Compound  Space group  System  Theory  Remark  Result
hexagonal AlB<sub>5</sub>N<sub>6</sub>  P-62m  (0001) in-plane biaxial strain of +4.5%  GFN1-xTB (tight binding)  -  strain energy 98.80 meV atom⁻¹; average in-plane stress (σ<sub>xx</sub> + σ<sub>yy</sub>)/2 (tensile > 0) 31.11 GPa
tetragonal SnMgSeTe  P4/mmm  +1.5% strain applied along the [110] axis  PBE  -  strain energy 1.694 meV atom⁻¹; σ<sub>uniaxial</sub> (tensile > 0) 1.399 GPa
Cd2SSe  Cm  +1% biaxial strain in the (100) plane, other dimensions held  MACE-MPA-0+D3(BJ) (machine-learned potential)  -  strain energy 1.762 meV atom⁻¹; average in-plane stress (σ<sub>xx</sub> + σ<sub>yy</sub>)/2 (tensile > 0) 1.021 GPa
orthorhombic HfSiO<sub>4</sub>  Cmmm  (100) in-plane biaxial strain of +2.4%  PBE  -  strain energy 16.65 meV atom⁻¹; average in-plane stress (σ<sub>xx</sub> + σ<sub>yy</sub>)/2 (tensile > 0) 10.58 GPa
SnGeO4  Cmmm  +1% uniaxial strain along [100]  PBE  -  strain energy 0.934 meV atom⁻¹; σ<sub>uniaxial</sub> (tensile > 0) 3.028 GPa
tetragonal SnTiBa<sub>2</sub>O<sub>6</sub>  P4/mmm  (110) plane strained biaxially by +3%, remaining dimensions unchanged  PBEsol  doubtful  strain energy 25.57 meV atom⁻¹
YScGa2O6  P21/c  -3% biaxial strain in the (001) plane  SevenNet-0 (machine-learned potential)  -  strain energy 15.78 meV atom⁻¹; average in-plane stress (σ<sub>xx</sub> + σ<sub>yy</sub>)/2 (tensile > 0) -6.716 GPa
orthorhombic NiPtGe<sub>2</sub>  Pmc2<sub>1</sub>  (001) in-plane biaxial strain of +2.4%  PBE  doubtful  strain energy 9.070 meV atom⁻¹
InSbSeTe2  Imm2  +2.4% biaxial strain in the (001) plane, other dimensions held  SevenNet-l3i5 (machine-learned potential)  -  strain energy 8.765 meV atom⁻¹; average in-plane stress (σ<sub>xx</sub> + σ<sub>yy</sub>)/2 (tensile > 0) 1.793 GPa
Ge<sub>2</sub>PBr  -  2D sheet, under an in-plane biaxial strain of +2.4%  PBE  -  strain energy 5.601 meV atom⁻¹; average in-plane stress σ<sub>2D</sub> (+ tensile, − compressive) 1.620 N/m
orthorhombic Ga<sub>2</sub>Rh<sub>5</sub>As  Pbam  (100) in-plane biaxial strain of +0.5%  MACE-MPA-0 (machine-learned potential)  -  strain energy 0.575 meV atom⁻¹; average in-plane stress (σ<sub>xx</sub> + σ<sub>yy</sub>)/2 (tensile > 0) 1.268 GPa
monoclinic ordered Zr<sub>0.25</sub>Ti<sub>0.75</sub>O<sub>2</sub>  P2/m  (100) in-plane biaxial strain of -1.5%  rigid-ion Morse (force field)  -  strain energy 5.944 meV atom⁻¹; average in-plane stress (σ<sub>xx</sub> + σ<sub>yy</sub>)/2 (tensile > 0) -5.826 GPa
α-quartz GeO2  P3221  +2.4% biaxial strain in the (0001) plane, other dimensions held  PET-OMat-S (machine-learned potential)  -  strain energy 4.049 meV atom⁻¹; average in-plane stress (σ<sub>xx</sub> + σ<sub>yy</sub>)/2 (tensile > 0) 1.816 GPa
monoclinic Ti<sub>6</sub>CN<sub>5</sub>  C2/m  (100) plane strained biaxially by +2.25%, remaining dimensions unchanged  PET-OMat-S (machine-learned potential)  -  strain energy 18.64 meV atom⁻¹; average in-plane stress (σ<sub>xx</sub> + σ<sub>yy</sub>)/2 (tensile > 0) 13.05 GPa
Zn3P2O8  C2/c  +1.2% uniaxial strain along [001]  PBE  -  strain energy 0.158 meV atom⁻¹; σ<sub>uniaxial</sub> (tensile > 0) 0.512 GPa
monoclinic ordered Ga<sub>0.75</sub>Al<sub>0.25</sub>P<sub>0.75</sub>As<sub>0.25</sub>  Cm  (010) in-plane biaxial strain of -1.5%  PBEsol  -  strain energy 5.382 meV atom⁻¹; average in-plane stress (σ<sub>xx</sub> + σ<sub>yy</sub>)/2 (tensile > 0) -2.690 GPa